First-principles data

At the r2SCAN level, Ge at the Σ17 (530)[001] symmetric tilt boundary in bcc Mo (energetically preferred site, 0.87 nm² of boundary area per solute atom) shows a r<sub>min</sub>(Ge–Mo) measured from the solute of 2.48 Å, a Bader charge on the Ge solute atom of -0.67 e and a V<sub>Voronoi</sub> of the Ge solute of 16.0 Å³.